DFT results

Calculations on a neutral Al-site vacancy (site 2 of 2) in TaTiAl6 [#187] (supercell size: 24 atoms) with DFT (PBE) yield a density of states within about 0.4 eV of the Fermi level of 0.537 states/eV per atom.
Calculations on Li4Fe4S4Te3Se [#156] with DFT (PBE) yield a volume of 19.8 Å³ per atom.
Calculations on ordered MnGa0.5Al0.5 [#47] with DFT (PBE) (remark: without LO-TO splitting) yield a top optical phonon of 318 cm⁻¹.
With DFT (PBE), we obtain for ordered Zr0.5Ti0.5N [#166] a density of states within about 0.2 eV of the Fermi level of 0.388 states/eV per atom.
Calculations on a sheet of Bi2Sb2SeTe5 [C2/m] (2 layers) with r²SCAN+rVV10 yield a calculated band gap of 0.54 eV.
With PW91, we obtain for an Au(001) slab [#229] (11.6 Å thick layer) (remark: doubtful: it includes the strain energy of another functional's geometry) a surface energy of 1.01 J/m². As measured, Au (fcc, Fm-3m) has a mean surface energy of 1.4 J/m² (solid surface tension).
Calculations on ordered BeTe0.5Se0.5 [#8] with DFT (LDA) yield a density of 4.916 g/cm³, a mean distance to the nearest neighbour of 2.258 Å, a lattice constant a of 6.535 Å, a lattice constant b of 11.31 Å, a lattice constant c of 6.528 Å and a β of the conventional cell of 109.4 °.
With DFT (r2SCAN), we obtain for Ta2Nb13C6N9 [#1] (middle dopant–dopant configuration) a density of states within about 0.4 eV of the Fermi level of 0.430 states/eV per atom and an interaction energy of the pair (negative for attraction) of 0.015 eV.
Calculations on an ordered AlP0.5As0.5(100) slab [#115] (9.9 Å thick layer) with hybrid DFT (HSE06) yield an electron affinity of 4.43 eV.
Calculations on a NiWO4(001) slab [#13] (4.9 Å thick layer) with HSEsol (remark: not the ground state) yield an ionization potential of 8.38 eV.
Calculations on a neutral S vacancy in a sheet of WS2 (36-atom cell) with DFT (LDA) yield a calculated widest gap near the Fermi level of 1.365 eV and a calculated gap between filled and empty levels of 1.365 eV.
With DFT (PBEsol), we obtain for a neutral As-site vacancy (site 1 of 3) in ordered InP0.4As0.6 [#8] (supercell size: 30 atoms) a calculated gap between filled and empty levels of 0.000 eV.
With DFT (PBEsol), we obtain for V substituting for Ti in HfZrTi2Si8 [Cm] (1 in 4) a density of states within about 0.4 eV of the Fermi level of 0.352 states/eV per atom.
With revTPSS, we obtain for a Mo substitutional on Nb in HfNbC2 [#166] (sublattice concentration 1/7) a density of states within about 0.4 eV of the Fermi level of 0.315 states/eV per atom.
Calculations on a neutral O-site vacancy (site 1 of 2) in GaAlO3 [#155] (supercell size: 40 atoms, reference: pure elements) with DFT (r2SCAN) yield a defect formation energy of 5.42 eV.
Calculations on α′-Ag3In with DFT (r2SCAN) (remark: doubtful) yield a density of states within about 0.4 eV of the Fermi level of 0.312 states/eV per atom.
With DFT (r2SCAN), we obtain for a neutral Co-site vacancy (site 4 of 4) in Th2Zn17-type Th2Co17 (supercell size: 38 atoms) a spin polarisation near the Fermi level of -66.40 % and a largest spin moment on one atom of 1.916 μB.
With DFT (PBEsol), we obtain for RuCuAl4 [#166] a lowest optical phonon at the zone centre (negative if imaginary) of 94.60 cm⁻¹.
Calculations on a CdHgSTe(11-20) slab [#160] (6.6 Å thick layer) with DFT (LDA) yield an electron affinity of 4.35 eV.
Calculations on a 2D form of GaTe [#160] (layer count 4) with PET-MAD-S 1.6+D3(BJ) (machine-learned potential) yield a cleavage energy of 0.28 J/m².
With DFT (PBE), we obtain for Pt3Ga [#166] a calculated band gap of 0.00 eV.
Calculations on NaBiS2 [#141] with DFT (r2SCAN) yield a hole mass (harmonic mean over directions) of 0.146 m_e.
With DFT (PBE), we obtain for the (010) surface of orthorhombic CaCl2 [Pnnm] (16.2 Å film) an electron affinity of 2.61 eV.
Calculations on a neutral Ge-on-Sn antisite (site 1 of 2) in Sn2GeSi3N8 [Pm] (28-atom cell, from the pure elements) with DFT (PBEsol) yield a defect formation energy of -1.44 eV.
Calculations on SnGeSi4 [#44] with DFT (r2SCAN) yield an energy of formation of 0.07 eV per atom.
With hybrid DFT (HSE06), we obtain for CuAgAl2S4 [I-4] a calculated band gap of 2.93 eV.
With DFT (LDA), we obtain for a 2D form of beta-H2NiO2 (1-layer) an electron affinity of 1.15 eV.
Calculations on B3AlN4 [#156] with DFT (LDA) yield a calculated band gap of 3.40 eV.
With DFT (LDA), we obtain for a Li2AuGa(110) slab [#216] (6.5 Å thick layer) a density of states within about 0.2 eV of the Fermi level of 0.383 states/eV per atom.
With DFT (PBEsol), we obtain for ordered InTe0.5Se0.5 [#123] a volume of 27.0 Å³ per atom.
Calculations on a substitutional P dopant in C [#227] (sublattice concentration 1/54) with hybrid DFT (HSE06) (remark: doubtful) yield a net spin moment of the cell of 0.215 μB and a largest spin moment on one atom of 0.003 μB.
With DFT (PBEsol), we obtain for a bcc K(110) slab (11.2 Å thick layer) (remark: doubtful: it includes the strain energy of another functional's geometry) a surface energy of 0.12 J/m². Measurements on K (Im-3m) find a mean surface energy of 0.12 J/m².